Relaxed structures from a DFT study of GaMe3 adsorbed on 4H-SiC(000-1), with one H on each top C atom

They can include metastable forms and reference structures, such as a clean host or a free molecule. Learned potentials proposed many of the starting structures, and made any amorphous part.

A slab (C51GaH33Si48), relaxed in r2SCAN+rVV10 with the first 36 atoms held:
133
Lattice="10.6518 0 0 -5.3259 9.2248 0 0 0 32" pbc="T T F"
H 0 0 5
H 5.326 0 5
H 2.663 1.537 5
H 7.989 1.537 5
H 0 3.075 5
H 5.326 3.075 5
H -2.663 4.612 5
H 2.663 4.612 5
H 0 6.15 5
H 5.326 6.15 5
H -2.663 7.687 5
H 2.663 7.687 5
Si 0 0 6.491
Si 5.326 0 6.491
Si 2.663 1.537 6.491
Si 7.989 1.537 6.491
Si 0 3.075 6.491
Si 5.326 3.075 6.491
Si -2.663 4.612 6.491
Si 2.663 4.612 6.491
Si 0 6.15 6.491
Si 5.326 6.15 6.491
Si -2.663 7.687 6.491
Si 2.663 7.687 6.491
C 3.551 0 7.114
C 8.877 0 7.114
C 0.888 1.537 7.114
C 6.213 1.537 7.114
C -1.775 3.075 7.114
C 3.551 3.075 7.114
C 0.888 4.612 7.114
C 6.213 4.612 7.114
C -1.775 6.15 7.114
C 3.551 6.15 7.114
C -4.438 7.687 7.114
C 0.888 7.687 7.114
Si 3.551 0 9.005
Si 8.877 0 9.005
Si 0.888 1.537 9.005
Si 6.214 1.537 9.005
Si -1.775 3.075 9.005
Si 3.551 3.075 9.005
Si 0.888 4.612 9.005
Si 6.214 4.612 9.005
Si -1.775 6.15 9.005
Si 3.551 6.15 9.005
Si -4.438 7.687 9.005
Si 0.888 7.687 9.005
C 0 0 9.639
C 5.326 0 9.64
C 2.663 1.537 9.639
C 7.989 1.537 9.639
C 0 3.075 9.64
C 5.326 3.075 9.639
C -2.663 4.612 9.64
C 2.663 4.612 9.639
C 0 6.15 9.64
C 5.326 6.15 9.64
C -2.663 7.687 9.64
C 2.663 7.687 9.639
Si 0 0 11.522
Si 5.326 0 11.523
Si 2.663 1.538 11.522
Si 7.989 1.537 11.522
Si 0 3.075 11.523
Si 5.326 3.075 11.522
Si -2.663 4.612 11.523
Si 2.663 4.612 11.522
Si 0 6.15 11.523
Si 5.326 6.15 11.523
Si -2.663 7.687 11.524
Si 2.663 7.687 11.522
C 1.775 0 12.152
C 7.102 0 12.152
C -0.888 1.537 12.152
C 4.438 1.538 12.152
C 1.776 3.075 12.152
C 7.101 3.075 12.152
C -0.888 4.612 12.155
C 4.438 4.612 12.152
C -3.55 6.15 12.155
C 1.776 6.15 12.152
C -0.887 7.687 12.155
C 4.438 7.688 12.152
Si 1.775 0.001 14.043
Si 7.102 0 14.043
Si -0.887 1.537 14.043
Si 4.439 1.538 14.043
Si 1.776 3.074 14.043
Si 7.101 3.073 14.043
Si -0.886 4.61 14.046
Si 4.438 4.612 14.043
Si 1.777 6.15 14.043
Si 7.098 6.15 14.046
Si -0.886 7.69 14.046
Si 4.438 7.687 14.043
C 0 -0.001 14.641
C 5.327 0.002 14.638
C 2.664 1.537 14.641
C 7.99 1.538 14.641
C 0.002 3.072 14.639
C 5.326 3.075 14.641
C -2.663 4.612 14.64
C 2.662 4.612 14.641
C 0.001 6.15 14.64
C 5.323 6.15 14.638
C -2.663 7.687 14.64
C 2.663 7.687 14.641
H 0 0 15.742
H 5.33 0.006 15.738
H 2.663 1.538 15.742
H 7.989 1.537 15.742
H 0.004 3.068 15.738
H 5.326 3.074 15.742
H 2.664 4.612 15.742
H 7.979 4.595 15.741
H 0.02 6.149 15.741
H 5.319 6.15 15.738
H -2.673 7.704 15.742
H 2.664 7.687 15.742
H -1.347 3.627 17.706
H 0.192 4.514 17.706
H 6.473 5.266 17.704
H 6.474 7.042 17.705
H 0.194 7.784 17.703
H -1.342 8.675 17.707
Ga -1.777 6.151 18.062
C -0.798 4.453 18.162
C 6.914 6.153 18.16
C -0.794 7.848 18.161
H -0.655 4.204 19.219
H 6.626 6.153 19.218
H -0.648 8.095 19.218

A slab (C51GaH33Si48), relaxed in r2SCAN+rVV10 with the first 36 atoms held:
133
Lattice="10.6518 0 0 -5.3259 9.2248 0 0 0 32" pbc="T T F"
H 0 0 5
H 5.326 0 5
H 2.663 1.537 5
H 7.989 1.537 5
H 0 3.075 5
H 5.326 3.075 5
H -2.663 4.612 5
H 2.663 4.612 5
H 0 6.15 5
H 5.326 6.15 5
H -2.663 7.687 5
H 2.663 7.687 5
Si 0 0 6.491
Si 5.326 0 6.491
Si 2.663 1.537 6.491
Si 7.989 1.537 6.491
Si 0 3.075 6.491
Si 5.326 3.075 6.491
Si -2.663 4.612 6.491
Si 2.663 4.612 6.491
Si 0 6.15 6.491
Si 5.326 6.15 6.491
Si -2.663 7.687 6.491
Si 2.663 7.687 6.491
C 3.551 0 7.114
C 8.877 0 7.114
C 0.888 1.537 7.114
C 6.213 1.537 7.114
C -1.775 3.075 7.114
C 3.551 3.075 7.114
C 0.888 4.612 7.114
C 6.213 4.612 7.114
C -1.775 6.15 7.114
C 3.551 6.15 7.114
C -4.438 7.687 7.114
C 0.888 7.687 7.114
Si 3.551 0 9.005
Si 8.877 0 9.005
Si 0.888 1.537 9.005
Si 6.214 1.537 9.005
Si -1.775 3.075 9.005
Si 3.551 3.075 9.005
Si 0.888 4.612 9.005
Si 6.214 4.612 9.005
Si -1.775 6.15 9.005
Si 3.551 6.15 9.005
Si -4.438 7.687 9.005
Si 0.888 7.687 9.005
C 0 0 9.639
C 5.326 0 9.64
C 2.663 1.538 9.64
C 7.989 1.538 9.639
C 0 3.075 9.639
C 5.326 3.075 9.64
C -2.663 4.612 9.64
C 2.663 4.613 9.639
C 0 6.15 9.64
C 5.326 6.15 9.64
C -2.663 7.687 9.64
C 2.663 7.687 9.64
Si 0 0 11.522
Si 5.326 0 11.523
Si 2.663 1.537 11.523
Si 7.989 1.537 11.523
Si 0 3.075 11.522
Si 5.326 3.075 11.523
Si -2.663 4.613 11.523
Si 2.663 4.613 11.523
Si 0 6.15 11.524
Si 5.326 6.151 11.523
Si -2.663 7.687 11.523
Si 2.663 7.687 11.523
C 1.775 -0.001 12.152
C 7.101 0 12.153
C -0.887 1.538 12.152
C 4.439 1.538 12.154
C 1.775 3.076 12.152
C 7.101 3.075 12.153
C -0.887 4.612 12.154
C 4.438 4.612 12.153
C -3.55 6.15 12.154
C 1.776 6.15 12.155
C -0.887 7.688 12.155
C 4.438 7.688 12.153
Si 1.774 0 14.043
Si 7.103 0 14.044
Si -0.886 1.537 14.042
Si 4.435 1.534 14.045
Si 1.775 3.075 14.043
Si 7.106 3.074 14.043
Si -0.887 4.612 14.046
Si 4.437 4.617 14.043
Si -3.551 6.151 14.046
Si 1.775 6.15 14.047
Si -0.888 7.687 14.046
Si 4.439 7.688 14.044
C 0 0 14.64
C 5.327 0 14.643
C 2.661 1.538 14.636
C 7.991 1.538 14.636
C 0 3.075 14.641
C 5.326 3.074 14.635
C -2.663 4.612 14.642
C 2.663 4.612 14.642
C 0 6.15 14.643
C 5.326 6.152 14.64
C -2.663 7.688 14.642
C 2.663 7.688 14.642
H 0 0.001 15.742
H 2.656 1.536 15.735
H 7.995 1.537 15.735
H 0.001 3.071 15.742
H 5.325 3.104 15.739
H -2.661 4.609 15.744
H 2.663 4.609 15.744
H 0 6.15 15.744
H 5.325 6.155 15.74
H -2.666 7.689 15.744
H 2.667 7.689 15.744
H 0.002 9.223 15.745
H 3.687 0.637 17.699
H 7.027 0.618 17.727
H 4.475 4.925 17.731
H 6.25 4.919 17.697
H 7.917 2.132 17.998
H 2.81 2.154 17.99
Ga 5.365 2.543 18.166
C 5.37 4.506 18.193
C 7.05 1.545 18.303
C 3.672 1.555 18.288
H 5.392 4.847 19.233
H 3.524 1.261 19.333
H 7.195 1.265 19.352

The free adsorbate (C3GaH9), relaxed in r2SCAN+rVV10:
13
C3GaH9
Ga 0.011 0 -0.05
C 0.982 1.703 -0.042
H 0.475 2.459 -0.643
H 2.01 1.602 -0.392
H 1.021 2.087 0.982
C 0.979 -1.705 -0.04
H 0.472 -2.459 -0.645
H 1.011 -2.091 0.984
H 2.008 -1.606 -0.386
C -1.948 0.002 0.028
H -2.262 -0.001 1.076
H -2.378 0.892 -0.433
H -2.38 -0.884 -0.439
